gaseous Ir(PH3), name: (phosphine)iridium by ωB97M-V//ωB97X-D3(BJ) (remark: a ground state's spin is unsure) -> ΔE_relax (anion, neutral geometry → anion geometry) -0.08 eV
gaseous GeF4(OH2), name: aquatetrafluorogermanium by ωB97M-V//ωB97X-D3(BJ) -> anion relaxation energy, E(relaxed) − E(at neutral geometry), for an anion in loosely bound fragments -1.58 eV
gaseous Ir(N2), name: (dinitrogen)iridium by ωB97M-V//ωB97X-D3(BJ) (remark: a ground state's spin is unsure; spin-contaminated) -> ΔE_relax (anion, neutral geometry → anion geometry) -0.09 eV
gaseous Cu(NH3), name: amminecopper by ωB97M-V//ωB97X-D3(BJ) (remark: the ion is at best metastable) -> ΔE_relax (anion, neutral geometry → anion geometry) -0.01 eV
gaseous MoCl4(OEt), name: tetrachloro(ethoxo)molybdenum by ωB97M-V//ωB97X-D3(BJ) -> ΔE_relax (anion, neutral geometry → anion geometry) -0.54 eV
gaseous RhBr3, name: rhodium tribromide by ωB97M-V//ωB97X-D3(BJ) (remark: a ground state's spin is unsure) -> ΔE_relax (anion, neutral geometry → anion geometry) -1.04 eV
gaseous RuOI, name: iodooxoruthenium by ωB97M-V//ωB97X-D3(BJ) (remark: a ground state's spin is unsure) -> ΔE_relax (anion, neutral geometry → anion geometry) -0.39 eV
gaseous RhO2, name: rhodium dioxide by ωB97M-V//ωB97X-D3(BJ) -> ΔE_relax (anion, neutral geometry → anion geometry) -0.08 eV
gaseous Fe(CO)3(NCMe), name: (acetonitrile)tricarbonyliron by ωB97M-V//ωB97X-D3(BJ) (remark: spin-contaminated) -> ΔE_relax (anion, neutral geometry → anion geometry) -0.36 eV
gaseous Rh(allyl)2, name: bis(allyl)rhodium by ωB97M-V//ωB97X-D3(BJ) -> ΔE_relax (anion, neutral geometry → anion geometry) -0.22 eV
gaseous CoCl(CO)2, name: dicarbonylchlorocobalt by ωB97M-V//ωB97X-D3(BJ) (remark: spin-contaminated) -> ΔE_relax (anion, neutral geometry → anion geometry) -0.31 eV
gaseous V(OH)2, name: dihydroxovanadium by ωB97M-V//ωB97X-D3(BJ) (remark: a ground state's spin is unsure; spin-contaminated) -> ΔE_relax (anion, neutral geometry → anion geometry) -0.01 eV
gaseous WI, name: tungsten monoiodide by ωB97M-V//ωB97X-D3(BJ) (remark: a ground state's spin is unsure) -> ΔE_relax (anion, neutral geometry → anion geometry) -0.09 eV
gaseous ScMe, name: methylscandium by ωB97M-V//ωB97X-D3(BJ) (remark: spin-contaminated) -> ΔE_relax (anion, neutral geometry → anion geometry) -0.09 eV
gaseous IO2, name: iodine dioxide by ωB97M-V//ωB97X-D3(BJ) -> ΔE_relax (anion, neutral geometry → anion geometry) -0.18 eV
gaseous TiCl(OMe)2, name: chlorodimethoxotitanium by ωB97M-V//ωB97X-D3(BJ) (remark: a ground state's spin is unsure) -> ΔE_relax (anion, neutral geometry → anion geometry) -0.19 eV
gaseous RuF4, name: ruthenium tetrafluoride by ωB97M-V//ωB97X-D3(BJ) -> ΔE_relax (anion, neutral geometry → anion geometry) -0.39 eV
gaseous PdI, name: palladium monoiodide by ωB97M-V//ωB97X-D3(BJ) -> ΔE_relax (anion, neutral geometry → anion geometry) -0.01 eV
gaseous ZrBr3, name: zirconium tribromide by ωB97M-V//ωB97X-D3(BJ) (remark: a ground state's spin is unsure; spin-contaminated) -> ΔE_relax (anion, neutral geometry → anion geometry) -0.15 eV
gaseous Zr(NMe2)(OH)2, name: (dimethylamido)dihydroxozirconium by ωB97M-V//ωB97X-D3(BJ) (remark: more diffuse functions might bind the anion more) -> ΔE_relax (anion, neutral geometry → anion geometry) -0.06 eV
gaseous ReO2, name: rhenium dioxide by ωB97M-V//ωB97X-D3(BJ) -> ΔE_relax (anion, neutral geometry → anion geometry) -0.02 eV
gaseous Co(OMe), name: methoxocobalt by ωB97M-V//ωB97X-D3(BJ) (remark: a ground state's spin is unsure; spin-contaminated) -> ΔE_relax (anion, neutral geometry → anion geometry) -0.08 eV
gaseous IrHCl, name: chlorohydridoiridium by ωB97M-V//ωB97X-D3(BJ) (remark: not a one-electron transition, so may not be a spectrum's first strong band) -> ΔE_relax (anion, neutral geometry → anion geometry) -0.79 eV
gaseous CoH(chd), name: (1,3-cyclohexadiene)hydridocobalt by ωB97M-V//ωB97X-D3(BJ) (remark: a ground state's spin is unsure; spin-contaminated) -> ΔE_relax (anion, neutral geometry → anion geometry) -0.22 eV